Ba2LaFe3O9 (P-3m1), Vac_Fe[0] defect (site 1 of 2), 45-atom simulation cell, with respect to the elemental phases / r2SCAN / ΔEf 4.03 eV